DFT results

InP, defect pair of substitutional C on the P site and substitutional C on the P site (C_P–C_P), charge +2, atom: In with 1 C at 2.32 Å, 2 P at 2.62 Å and 1 In at 3.05 Å, 1.9 Å from the defect
functional: r²SCAN
remark: leaves out electrons in basins with no nucleus
Bader charge of In (ground state): 0.59 e
change in the Bader charge of In (from the perfect crystal): -0.23 e

TaSi2 (space group P6_222, no. 180), substitutional In on the Si site (In_Si)
functional: r²SCAN
Bader charge of In: 0.01 e
magnetic moment of In: 0 μB
relaxation volume: 9.5 Å³
shortest In-Si distance: 2.65 Å
shortest In-Ta distance: 2.71 Å

Mo3Si (space group Pm-3n, no. 223), In diffusion via vacancies, substituting for Mo, as a complex with a vacant Mo site
functional: r²SCAN
Bader charge of In (in the lowest state): 0.35 e
magnetic moment of In (in the lowest state): 0 μB
relaxation volume (in the lowest state): -0.8 Å³
shortest In-Si distance (in the lowest state): 2.68 Å
shortest In-Mo distance (in the lowest state): 2.87 Å

C-type (bixbyite) In2O3(111) without adsorbates, surface In atom (bonded to 5 O, and to F of the adsorbate; 0.8 Å below the adsorbate-free surface's top heavy atom; one of 2 alike) beside reacted F2 (split into 2 × F (on In)), θ = 0.56 nm⁻²
functional: r2SCAN on r2SCAN+rVV10 geometries
remark: other products may be lower
Bader charge of In (ground state): 1.94 e
Bader charge of In (with the core hole, counting its charge): 2.37 e
range of the initial-state In 3d5/2 shifts over the like atoms (highest less lowest): 0.16 eV

RuSi (space group Pm-3m, no. 221), In diffusion via vacancies, substituting for Ru, as a complex with a vacant Ru site
functional: r²SCAN
Bader charge of In (in the lowest state): 0.56 e
magnetic moment of In (in the lowest state): 0 μB
relaxation volume (in the lowest state): 5.1 Å³
shortest In-Si distance (in the lowest state): 2.63 Å
shortest In-Ru distance (in the lowest state): 2.83 Å

diamond-cubic Ge (space group Fd-3m), In on Ge's site next to interstitial Li, at the measured lattice, charge 0, atom: In with 4 Ge at 2.51 to 2.60 Å and 1 Li at 2.59 Å, part of the defect
functional: r²SCAN
Bader charge of In (ground state): 0.27 e